Simulation summary

B-doped Ge (Fd-3m, 8.1×10²⁰ cm⁻³, 1.85 at.% substitutional B) (periodic dopants in charge state q = 0, undoped lattice parameters from r2SCAN, w/o SOC, CB edge taken as E<sub>c</sub>(L)) was studied in TASK on r2SCAN geometries (remark: not checked against measurements), where its shift of the valence band edge on doping (aligned at the host's cores) equals 0.065 eV, its spectral weight kept by the valence band edge equals 99 %, its share of the valence band edge on B equals 1.3 %, its shift of the conduction band edge on doping (aligned at the host's cores) equals 0.020 eV, its spectral weight kept by the conduction band edge equals 98 % and its share of the conduction band edge on B equals 1.8 %.
the acid-hydrolytic rupture of the Si–N linkage of Si(NH<sub>2</sub>)<sub>3</sub>-NHSiH<sub>3</sub> (a molecular model of silicon nitride) by H<sub>3</sub>O⁺ in aqueous media (microsolvated by 3 extra waters, 1 mol/L etchant, associative route) was studied in DLPNO-CCSD(T)/CBS//B3LYP-D4 plus ωB97M-V/SMD solvation (remark: this method missed its lab check; the change with temperature is unreliable; probably overstates the barrier, as another protonated group would leave first; another path, with a much lower barrier, may be taken instead; ωB97M-V's Si-N barriers are far below those from measured etch rates), where its log10 of the Eyring rate per bond in s⁻¹ (80 °C, 1 mol/L of etchant) equals 2.1 and its log10 of the Eyring rate per bond in s⁻¹ (160 °C, 1 mol/L of etchant) equals 3.9.
an antipolar o-ZrO<sub>2</sub> (100) film (Pbca, freestanding, 6 cation layers thick) (O exchanged for NH on both surfaces at 1 per 27 Å² each, indexed to lattice parameters 10.1, 5.3 and 5.1 Å) was studied in one-shot HSE06 on r2SCAN+rVV10 orbitals and geometries (remark: not checked against measurements; sensitive to the arrangement of H; the k-mesh can miss a band edge), where its electron affinity (from the bulk band edge, mean of both faces) equals 2.12 eV.
Triethylaluminium adsorbed on a full inhibitor layer of aniline (bound by aniline → C6H6N* + ½ H2; 1.9 per nm²), less one molecule per cell, on clean Ru(0001) (1.57 nm² supercell, gas pressure 10 Pa) was studied in transition-state theory on r2SCAN+rVV10 (remark: not checked against measurements; with estimated vibrations), where its log10 of the equilibrium fractional coverage by the intact molecule, ignoring reactions (250 °C) equals 0.0.
Within DFT-PBEsol, a periodic stack of TiO<sub>2</sub> and ZrO<sub>2</sub> (100) layers sharing one rutile lattice (2 and 1 cation planes in turn, stress-free, space group Pnn2, the ideal rutile cell's axes, single domain at 0 K and fixed strain) (remark: the same calculation in r2SCAN+rVV10 missed its lab check; the rutile cell can't hold a distortion that may lower it; the cell is polar, so this may be a frozen ferroelectric's response; undoped rutile TiO2 comes out much too soft) is found to have a mean static permittivity of 58.0, a static permittivity normal to the layers of 58.6, a static permittivity along a of 58.6, a static permittivity along b of 65.0 and a static permittivity along c of 50.2.
An O atom (bonded to 3 Ga; 2.49 Å from the defect) at an O vacancy holding one H (charge +1; as H on metal; the missing O was bonded to 4 Ga; nearest metals Ga at 1.8 Å, Ga at 2.0 Å, Ga at 2.2 Å, Ga at 2.2 Å and Ga at 3.3 Å) in amorphous In-Ga-O with In:Ga = 1:2 was studied in DFT-r2SCAN (remark: not checked against measurements; a learned potential made the glass; without the cell's charged background, about 0.2 eV higher per unit of positive charge; with the core hole its sign may differ), where its initial-state O 1s binding-energy shift (relative to its element's mean in the defect-free film) equals -0.15 eV and its initial-state O 1s binding-energy shift (relative to the same atom without the defect) equals 0.49 eV.
Within optB88-vdW//r2SCAN+rVV10, the reaction Mo(CO)6 → Mo(CO)5* + CO at a full inhibitor layer of methanethiol (bound by MeSH + OH* → CH3S* + H2O; 4.5 per nm²) on amorphous Al<sub>2</sub>O<sub>3</sub> surface bearing 7.2 OH groups per nm² (1.11 nm² periodic slab model) (remark: not checked against measurements; from a constrained structure, not a true saddle; one patch of a glass that a learned potential made; the slab has a lower form) is found to have a transition-state energy (relative to the separated reactants) of 1.89 eV and an activation barrier (from the adsorbed state) of 2.71 eV.
Within B2GP-PLYP-D3(BJ)//ωB97X-D3(BJ), gaseous GeClI2 (name: chlorodiiodogermyl radical) (remark: not checked against measurements; probably a little low, as the bonds to iodine come out too short) is found to have a vertical electron affinity of 2.90 eV and an anion vertical detachment energy of 4.05 eV.
An ordered alloy with Si on 1 of 8 As sites in GaAs [F-43m] (neutral Ga8As7Si cell of symmetry F-43m, in tension along [111], other stresses relaxed) was studied in RPBE, where its true tensile stress (at 15% tensile strain) equals 10.0 GPa and its true tensile stress (at 17.5% tensile strain) equals 9.76 GPa.
Within binary-encounter-Bethe (BEB) theory on Hartree-Fock orbitals with an ωB97M-V threshold, gaseous BBrI (name: bromoiodoboron) (remark: not checked against measurements) is found to have a total electron-impact ionization cross section at 10 eV of 0.285 Å², a total electron-impact ionization cross section at 12 eV of 0.978 Å², a total electron-impact ionization cross section at 15 eV of 2.79 Å², a total electron-impact ionization cross section at 20 eV of 5.62 Å², a total electron-impact ionization cross section at 30 eV of 8.84 Å² and a total electron-impact ionization cross section at 50 eV of 10.8 Å².
A Zn-on-B substitution in cubic BAs (q = -1) was studied in r2SCAN + T-matrix (remark: not checked against measurements), where its resonant phonon-scattering frequency equals 3.5 THz.
Within DFT-PBEsol, Ce-doped tetragonal Hf<sub>0.5</sub>Zr<sub>0.5</sub>O<sub>2</sub> (P42/nmc) with 18.8% of the cation sites substituted (cell and ions relaxed to zero stress, single Hf<sub>13</sub>Zr<sub>13</sub>Ce<sub>6</sub>O<sub>64</sub> SQS cell) (remark: not checked against measurements; the tetragonal cell is distorted, and is tetragonal only on average) is found to have a mean optical permittivity of 5.88.
wurtzite AlN co-doped with Be (12.5% of cation sites) and Ti (12.5% of cation sites) (cell and ions relaxed to zero stress, single Al<sub>36</sub>Be<sub>6</sub>Ti<sub>6</sub>N<sub>48</sub> SQS cell) was studied in r2SCAN+rVV10, where its mean Born effective charge of N (perpendicular to c) equals -2.62 e and its mean Born effective charge of N (along c) equals -2.83 e.
Within HSE06 ΔSCF on r2SCAN+rVV10 geometries, a Cl atom (in CH3AlCl; bonded to Al; accepting an H bond from O) of reacted AlMe2Cl (split into CH3AlCl (on O) and CH3 (on Si)) on dried a-SiO<sub>2</sub> with strained, exposed Si atoms and 1.4 free OH groups per nm² (coverage 0.69 × 10¹⁴ cm⁻²) (remark: its lab check passed, but had no case like this; one small patch, and a learned potential made the glass; the surface is metastable, as it has a lower form; other products may be lower) is found to have a core-level Cl 2p3/2 binding energy (from the vacuum level of the adsorbate-free surface, calibrated to one measured line) of 205.58 eV.
An ordered alloy with C substituting for 1 of 8 N atoms in AlN [P6<sub>3</sub>mc, no. 186] (wurtzite structure, neutral Al8N7C cell of symmetry Cm, in shear on (10-10) along [-12-10], other stresses relaxed) was studied in HSE06 on r2SCAN geometries (remark: the cell distorts with no load, and only one orientation of that was followed; on a coarse k-mesh that may miss the band edges), where its band gap (from the highest filled to the lowest empty level, so zero if the guest adds carriers, at r2SCAN's highest stress) equals 0.54 eV.
free-standing monolayer 1H-MoS2 with two neighbouring S vacancies in the upper face (supercell containing 79 atoms, periodic in-plane) was studied in r2SCAN+rVV10, where its highest filled level relative to the vacuum (upper face) equals -6.02 eV and its lowest empty level relative to the vacuum (upper face) equals -4.98 eV.